amorphous In-Ga-Zn oxide (In:Ga:Zn = 10:1:1), In atom (bonded to 6 O; 3.97 Å from the defect) at interstitial H (charge +1; as a hydroxyl; nearest metals In at 2.7 Å, In at 2.7 Å, In at 2.7 Å, In at 3.2 Å and In at 3.2 Å) / LAK on r2SCAN geometries (remark: such values missed their lab check, which had only other elements; a learned potential made the glass; the structure isn't a minimum in HSE06) / ¹¹⁵In quadrupolar coupling constant C_Q 215 MHz
amorphous oxide with a metal composition of In:Ga:Zn = 3:1:1, In atom (bonded to 6 O; 3.57 Å from the defect) at an O vacancy (charge +2; the missing O was bonded to 1 In and 2 Ga; nearest metals Ga at 2.1 Å, Ga at 2.2 Å, In at 2.8 Å, In at 3.4 Å and In at 3.5 Å) / r2SCAN (remark: such values missed their lab check, which had only other elements; a learned potential made the glass; the sign means little, as η is near 1) / ¹¹⁵In quadrupolar coupling constant C_Q 171 MHz / electric field gradient asymmetry parameter 0.91
amorphous In-Ga-Zn oxide (In:Ga:Zn = 2:3:1), In atom (neighbours O at 2.04, 2.12, 2.12, 2.19 and 2.19 Å; nearest metal Ga at 3.17 Å; 1.83 Å from the defect) at an O vacancy (charge +2; the missing O was bonded to 2 In and 2 Zn; nearest metals In at 1.8 Å, Zn at 2.0 Å, Zn at 2.3 Å, In at 3.0 Å and Ga at 3.3 Å) / LAK on r2SCAN geometries (remark: such values missed their lab check, which had only other elements; a learned potential made the glass) / ¹¹⁵In quadrupolar coupling constant C_Q 266 MHz / electric field gradient asymmetry parameter 0.69
amorphous In-Ga oxide (In:Ga = 1:5), In atom (bonded to 6 O at 2.16 to 2.25 Å), defect-free, quenched sample 4 / LAK on r2SCAN geometries (remark: such values missed their lab check, which had only other elements; a learned potential made the glass) / ¹¹⁵In quadrupolar coupling constant C_Q -117 MHz
In-Zn-O in the amorphous phase (In:Zn at. ratio 1:2), In atom (bonded to 5 O; 3.57 Å from the defect) at an O vacancy holding one H (charge +1; as H on metal; the missing O was bonded to 2 In and 2 Zn; nearest metals Zn at 2.0 Å, In at 2.1 Å, Zn at 2.1 Å, In at 2.5 Å and Zn at 2.9 Å) / LAK on r2SCAN geometries (remark: such values missed their lab check, which had only other elements; a learned potential made the glass) / ¹¹⁵In quadrupolar coupling constant C_Q -185 MHz
amorphous oxide with a metal composition of In:Ga:Zn = 2:1:2, In atom (bonded to 6 O; 3.75 Å from the defect) at an O vacancy (charge +2; the missing O was bonded to 2 In and 1 Ga; nearest metals Ga at 2.0 Å, In at 2.2 Å, In at 2.5 Å, Ga at 3.3 Å and Zn at 3.6 Å) / r2SCAN (remark: such values missed their lab check, which had only other elements; a learned potential made the glass; includes a lasting rearrangement of the glass) / ¹¹⁵In quadrupolar coupling constant C_Q 93 MHz / electric field gradient asymmetry parameter 0.36
amorphous oxide with a metal composition of In:Ga:Zn = 4:1:1, In atom (bonded to 4 O at 2.01 to 2.10 Å), defect-free, quenched sample 7 / r2SCAN with semicore states (remark: such values missed their lab check, which had only other elements; a learned potential made the glass) / ¹¹⁵In quadrupolar coupling constant C_Q 218 MHz
In2O3 in the amorphous phase, In atom (bonded to 5 O; to 6 O without the defect; 3.10 Å from the defect) at interstitial H (charge -1; as a hydroxyl; nearest metals In at 2.5 Å, In at 2.7 Å, In at 2.8 Å, In at 2.9 Å and In at 2.9 Å) / r2SCAN (remark: such values missed their lab check, which had only other elements; a learned potential made the glass; it may ionize in a larger cell; metals trap two of the electrons, and in HSE06 such forms are almost never as stable as charge +1; includes a lasting rearrangement of the glass) / ¹¹⁵In quadrupolar coupling constant C_Q 216 MHz / electric field gradient asymmetry parameter 0.45
In-Zn-O in the amorphous phase (In:Zn at. ratio 1:1), In atom (bonded to 5 O; 3.91 Å from the defect) at an O vacancy with one H 2.0 Å away (charge -1; as H on metal; the missing O was bonded to 1 In and 3 Zn; the metals nearest to the vacant site are In at 1.6 Å, Zn at 1.9 Å, Zn at 2.1 Å, Zn at 2.6 Å and Zn at 3.3 Å) / r2SCAN (remark: such values missed their lab check, which had only other elements; a learned potential made the glass; it may ionize in a larger cell; metals trap two of the electrons, and in HSE06 such forms are almost never as stable as charge +1) / ¹¹⁵In quadrupolar coupling constant C_Q -243 MHz / electric field gradient asymmetry parameter 0.83
amorphous In-Ga-Zn oxide (In:Ga:Zn = 1:4:1), In atom (neighbours O at 2.07, 2.16, 2.18, 2.21 and 2.32 Å; H at 1.85 Å; nearest metal Ga at 3.02 Å; 1.85 Å from the defect) at interstitial H (charge -1; as H on metal; nearest metals In at 1.9 Å, Ga at 1.9 Å, Zn at 2.6 Å, Ga at 2.8 Å and Zn at 3.1 Å) / r2SCAN (remark: such values missed their lab check, which had only other elements; a learned potential made the glass; usually not the lowest form at this charge; includes a lasting rearrangement of the glass) / ¹¹⁵In quadrupolar coupling constant C_Q -147 MHz / electric field gradient asymmetry parameter 0.60
In-Zn-O in the amorphous phase (In:Zn at. ratio 1:3), In atom (bonded to 4 O; 2.50 Å from the defect) at interstitial H (charge -1; as H on metal; nearest metals Zn at 1.7 Å, In at 1.9 Å, Zn at 2.2 Å, In at 2.5 Å and Zn at 2.9 Å) / r2SCAN (remark: such values missed their lab check, which had only other elements; a learned potential made the glass; usually not the lowest form at this charge) / ¹¹⁵In quadrupolar coupling constant C_Q 276 MHz / electric field gradient asymmetry parameter 0.81
amorphous In-Zn oxide (In:Zn = 2:1), In atom (bonded to 6 O; 3.62 Å from the defect) at interstitial H (charge -1; as H on metal; nearest metals In at 1.8 Å, In at 2.0 Å, Zn at 2.9 Å, Zn at 3.1 Å and In at 3.4 Å) / r2SCAN (remark: such values missed their lab check, which had only other elements; a learned potential made the glass; usually not the lowest form at this charge) / ¹¹⁵In quadrupolar coupling constant C_Q -192 MHz / electric field gradient asymmetry parameter 0.79
amorphous In-Ga-Zn oxide (In:Ga:Zn = 2:1:3), In atom (neighbours O at 2.11, 2.14, 2.18, 2.18, 2.43 and 2.58 Å; nearest metal Zn at 3.20 Å; 2.19 Å from the defect) at an O vacancy (charge +2; the missing O was bonded to 3 In and 1 Zn; nearest metals In at 2.2 Å, Zn at 2.4 Å, In at 2.4 Å, In at 2.5 Å and Zn at 2.8 Å) / HSE06 on r2SCAN geometries (remark: such values missed their lab check, which had only other elements; a learned potential made the glass) / ¹¹⁵In quadrupolar coupling constant C_Q 126 MHz / electric field gradient asymmetry parameter 0.53
In-Zn-O in the amorphous phase (In:Zn at. ratio 5:1), In atom (bonded to 5 O; 3.96 Å from the defect) at an O vacancy holding two H (charge 0; as two H on metals; the missing O was bonded to 3 In; nearest metals In at 1.8 Å, In at 2.2 Å, In at 2.3 Å, In at 3.1 Å and In at 3.3 Å) / r2SCAN (remark: such values missed their lab check, which had only other elements; a learned potential made the glass; includes a lasting rearrangement of the glass) / ¹¹⁵In quadrupolar coupling constant C_Q -154 MHz / electric field gradient asymmetry parameter 0.23
In-Ga-O in the amorphous phase (In:Ga at. ratio 2:1), In atom (with a share of the trapped electrons; neighbours O at 2.19, 2.22, 2.26, 2.29 and 2.64 Å; nearest metal Ga at 2.66 Å; 1.75 Å from the defect) at an O vacancy (charge 0; the missing O was bonded to 1 In and 2 Ga; nearest metals In at 1.8 Å, Ga at 1.8 Å, Ga at 2.7 Å, Ga at 3.0 Å and In at 3.6 Å) / r2SCAN (remark: such values missed their lab check, which had only other elements; a learned potential made the glass; the structure isn't a minimum in HSE06; it may ionize in a larger cell) / ¹¹⁵In quadrupolar coupling constant C_Q 283 MHz / electric field gradient asymmetry parameter 0.42
amorphous oxide with a metal composition of In:Ga:Zn = 5:1:3, In atom (bonded to 5 O; to 6 O without the defect; 3.15 Å from the defect) at interstitial H (charge +1; as a hydroxyl; nearest metals In at 2.5 Å, In at 2.6 Å, Zn at 2.6 Å, In at 2.7 Å and Zn at 2.7 Å) / HSE06 on r2SCAN geometries (remark: such values missed their lab check, which had only other elements; a learned potential made the glass) / ¹¹⁵In quadrupolar coupling constant C_Q -105 MHz